## TaNb2Al9 (C2/m), (100) surface, 4.3 Å film
PBEsol results
surface energy: 2.36 J/m2